near-interfacial O_i defect in an a-HfO<sub>2</sub>/a-InGaZn<sub>4</sub>O<sub>7</sub> stack, 0.5 Å into the amorphous InGaZn4O7 from interface 1, bonded to 1 Ga + 1 In + 2 Zn at charge 0, bonded to 1 Ga + 1 In + 2 Zn at charge -2 by r²SCAN (remark: one site in one model; the glass itself may hold the carrier; includes a wider rearrangement of the stack; the defect moves or rebonds away from this site; the same calculation in HSE06 missed its lab check) -> 0/-2 CTL referenced to the VBM of amorphous InGaZn<sub>4</sub>O<sub>7</sub> 0.94 eV
Sn on Zn's site near the interface of amorphous Al2O3 on amorphous InGaZn4O7, 0.3 Å into the amorphous Al2O3 from interface 2, at a site bonded to 3 O by r²SCAN (remark: one site in one model; a metastable level in HSE06; the same calculation in HSE06 missed its lab check) -> +2/+1 CTL referenced to the VBM of amorphous InGaZn<sub>4</sub>O<sub>7</sub> 1.13 eV, +1/0 CTL referenced to the VBM of amorphous InGaZn<sub>4</sub>O<sub>7</sub> 0.89 eV